[hybrid DFT (HSE06)] Ir2Co3 (space group No. 139): magnetization M = 1.29 μ_B/atom